Hf1 Zn4 in I4/m, No. 87 by DFT-r2SCAN → surface energy for the energetically favored orientation and termination 0.75 J/m^2, WF of the most easily formed facet in its most stable termination 4.31 eV
Zr4TaN4 in I4/m by DFT-r2SCAN → G 143 GPa, modulus of elasticity 359 GPa